Computed values

Formula & Symmetry & System & Functional & Remark & Result \\
\hline
orthorhombic GaBP2 & Pmc21, No. 26 & neutral native Ga interstitial (Ga_i), 32-atom supercell, referenced to the pure elements & PBEsol+D3 & doubtful: it includes the strain energy of another functional's geometry & defect formation enthalpy ΔH_f 3.21 eV \\
monoclinic Sn4PtS5Se5 & Cm, No. 8 & - & rev-vdW-DF2 & - & E_form -0.43 eV per atom \\
Nb2Pd & Fmmm & (100) surface, 9.0 Å film & HSE & - & electronic density of states near the Fermi level (within about 0.2 eV) 0.807 states/eV per atom \\
tetragonal CoNi4 & I4/m, No. 87 & (1 1 0) slab, d_slab = 11.6 Å & HSE & - & electronic density of states near the Fermi level (within about 0.2 eV) 0.229 states/eV per atom; degree of spin polarisation around E_F -18.00 %; largest local magnetic moment (spin contribution) 2.143 Bohr magnetons \\
monoclinic Co2Ag2CuRu & C2/m, No. 12 & - & MACE-MPA-0 (machine-learned potential) & - & highest zone-center phonon frequency of the computed cell 225.9 cm^-1 \\
rhombohedral Cd2STe & R3m, No. 160 & (11-20) slab, d_slab = 8.7 Å & DFT-LDA & - & ionization potential (IP) 5.74 eV \\
monoclinic RbCo3O6 & C2/m, No. 12 & (0 1 0) slab, d_slab = 8.4 Å & r²SCAN & - & magnetic moment 0.40 μ_B/atom \\
A15 Nb3Pt & Pm-3n & Cr substituting for Nb, 1 in 24 & r²SCAN & - & ΔE_sub 0.57 eV \\
triclinic Y3PO3 & P-1, No. 2 & - & HSE & - & computed maximum bandgap in the neighbourhood of the Fermi energy 2.093 eV; computed HOMO-LUMO energy gap ΔE_HL 2.093 eV \\
Ca2PdAu & P21/m & (010) surface, 6.7 Å film & MS0 & - & electronic density of states near the Fermi level (within about 0.2 eV) 0.558 states/eV per atom \\
Sr2Pt3AuSi4 & P-4m2 & Ga substituting for Au, 1 in 4 & GGA-PBEsol & - & ΔE_sub 0.08 eV \\
cubic Nb2WMo & Fm-3m, No. 225 & (1 1 0) slab, d_slab = 6.8 Å & DFT-LDA & doubtful: it includes the strain energy of another functional's geometry & specific surface energy 3.29 J/m^2 \\